Simulation summary

* CrPtF6 (space group #2), spins antiparallel between neighbouring (001) planes: DFT (r2SCAN) (remark: doubtful: it includes the strain energy of another functional's geometry) energy referenced to the state obtained from a ferromagnetic (FM) initial guess 337.1 meV per Cr atom
* HfCrNb2C4 (space group C2/m), spins alternating (110) planes: DFT (r2SCAN) (remark: doubtful: it includes the strain energy of another functional's geometry) energy referenced to the state obtained from a ferromagnetic (FM) initial guess 76.30 meV per Cr atom